Q: What does r²SCAN-D4//PBE0-D3(BJ) give for the gas-phase reaction ZnBr2 + H2S → ZnBr(SH) + HBr (remark: not checked against measurements; the saddle lies below the separated products; the barrier from the reactants' complex may be much higher)?
A: The ΔH^‡ at 298 K for one step, referenced to isolated reactants is 22.0 kJ/mol.

Task: estimate the r²SCAN+rVV10 result for HF adsorbate on a clean bixbyite Y2O3(111) slab (coverage 0.52 per nm², reacted: split into F (on Y) and H (on O), 1 F-H bond opened).
Answer: minimum F-Y distance between adsorbate F and surface Y 2.40 Å and minimum H-O distance between adsorbate H and surface O 0.96 Å

Task: estimate the r²SCAN+rVV10 result for the reaction Si-O + HBr → Si-Br + H-O of one molecule with one Si-O bond in OSG (SiCOH) with one methyl group per Si atom (modeled as Si22C22O33H66) (at one 1.63 Å bond picked as typical, with the attacked Si bonded to 3 O and 1 C, and the leaving O to 2 Si at an angle of 133° to the bond) (remark: this method missed its lab check on reaction energies; the glass is a bond-switching model).
Answer: net reaction energy E_rxn (reference: molecule in vacuum and empty glass matrix, negative values favorable) 0.46 eV

Q: What does rev-vdW-DF2 give for N(ads) on Ru(0001)?
A: The q_Bader(ads) is -0.87 e, the ΔΦ_ads at an area of 1.02 nm² per adsorbate is 0.06 eV and the upper end of the adsorbate's harmonic vibrational spectrum is 534 1/cm.

Q: What does PW6B95-D3(BJ)//ωB97X-D3(BJ) give for the gas-phase ligand exchange VOCl3 + Al(CH3)3 → VO(CH3)Cl2 + Al(CH3)2Cl (remark: not checked against measurements)?
A: The Δ‡H at 298 K (singlet PES, referenced to separated reactants) is -37.3 kJ/mol.

Task: estimate the r²SCAN+rVV10//rev-vdW-DF2 result for the reaction Al(acac)(CH3)* → Al(CH3)* + acac* on Al/Ir-terminated IrAl(110) (acac: acetylacetonate) (remark: the same calculation in rev-vdW-DF2 missed its lab check; the saddle has no imaginary mode on a rigid slab; the surface itself rearranges; DFT didn't follow the whole path).
Answer: forward barrier Ea,fwd, referenced to the adsorbed reactant 1.52 eV

Q: What does ωB97M-V//PBE0-D3(BJ) give for the gas-phase reaction SrI2 → SrI + I (remark: not checked against measurements)?
A: The BDE at 298 K is 347.8 kJ/mol, the ΔrG (298 K, 1 bar) is 314 kJ/mol, the ΔrG (500 K, 1 bar) is 289 kJ/mol and the ΔrG (700 K, 1 bar) is 263 kJ/mol.

Task: estimate the HSE06 on r²SCAN geometries result for an O atom (neighbours Ga at 1.83 Å (which has 4 O), Zn at 1.96 Å (5 O), In at 2.04 Å (4 O); 2.84 Å from the defect) at an O vacancy (charge +1; the missing O was bonded to 2 In, 1 Ga and 1 Zn; nearest metals In at 2.0 Å, In at 2.0 Å, Ga at 2.2 Å, Zn at 2.5 Å and Zn at 3.6 Å) in amorphous In-Ga-Zn oxide (In:Ga:Zn = 1:3:2) (remark: a learned potential made the glass; this form is never the stable one in HSE06).
Answer: s-orbital spin population in the atom's PAW sphere 0.007 electrons and p-orbital spin population in the atom's PAW sphere 0.054 electrons